First-principles data

DFT-PBEsol gives BeZn2Se2Te in P3m1 a ΔEf of -0.57 eV/atom.
DFT-r2SCAN predicts that YNbAl₄ in F-43m, cubic has a ΔEf of -0.44 eV/atom.